Computed values

| crystal | symmetry | method | shear modulus [GPa] | Young's modulus [GPa] |
|---|---|---|---|---|
| Ni₂Nb₃Si | Fd3̄m | DFT (PBEsol) | 62 | 168 |
| Sr2Fe(CN)2 | Ibam | DFT (r2SCAN) | 48 | 126 |
| BaFe2OS2 | Pmmn | DFT (r2SCAN) | 29 | 73 |
| Sc3Ni2Zn3 | Cmcm | DFT (r2SCAN) | 20 | 55 |
| Ga₃Zr₂ | Fdd2 | DFT (r2SCAN) | 75 | 187 |
| Ga2AlTe3 | C2/m | r2SCAN+rVV10 | 14 | 34 |
| Ir2Au | P-3m1 | DFT (r2SCAN) | 108 | 287 |
| HfSb | Cmcm | DFT (r2SCAN) | 64 | 159 |
| CsO3 | P21/c | r2SCAN+U | 7 | 18 |
| ZnCa₃Te₄ | P4̄3m | r2SCAN+rVV10 | 5 | 15 |
| RuMn₃La₄Si₄ | P4̄m2 | r2SCAN+rVV10 | 40 | 100 |
| Zn₂CaF₆ | C2/m | DFT (r2SCAN) | 25 | 67 |
| Dion–Jacobson Nb₃Sr₂RbO₁₀ | - | DFT (r2SCAN) | 33 | 89 |
| HgZn3S4 | Pmn21 | DFT (r2SCAN) | 29 | 76 |
| Al₆Sr₅O₁₄ | Cmc2₁ | DFT (r2SCAN) | 33 | 90 |
| ScNiBC | P4/nmm | DFT (PBEsol) | 104 | 263 |
| SnBaK₂Te₄ | I4̄2m | r2SCAN+rVV10 | 6 | 16 |
| ZrGeSb | P4/nmm | DFT (PBEsol) | 82 | 197 |
| ScDyS₃ | Pnma | DFT (r2SCAN) | 39 | 101 |
| A15 Nb₃Ge | Pm3̄n | DFT (r2SCAN) | 58 | 158 |
| ScV2O6 | P1 | r2SCAN+U | 74 | 189 |
| Li₂GeTe₃ | Cmc2₁ | DFT (r2SCAN) | 9 | 25 |
| LaCu6Ag6 | Immm | DFT (r2SCAN) | 34 | 94 |
| Ga₅ZnO₈ | F4̄3m | DFT (r2SCAN) | 71 | 189 |